DFT results

r2SCAN meta-GGA run on Bi2SSn2Te4 (Cm) finished: mean interatomic distance between tellurium and its 4 nearest neighbouring atoms = 3.116 Å, mean interatomic distance between sulfur and its 4 nearest neighbouring atoms = 2.921 Å
r2SCAN+D3(BJ) run on InSbSeTe2 (P21/m) finished: mean interatomic distance between tellurium and its 4 nearest neighbouring atoms = 3.049 Å
r2SCAN meta-GGA run on ordered Mg0.5Cd0.5Se0.5Te0.5 (Cc) finished: mean interatomic distance between tellurium and its 4 nearest neighbouring atoms = 2.807 Å
r2SCAN meta-GGA run on CdMg2Se2Te (P21) finished: mean interatomic distance between tellurium and its 4 nearest neighbouring atoms = 2.799 Å, mean interatomic distance between selenium and its 4 nearest neighbouring atoms = 2.613 Å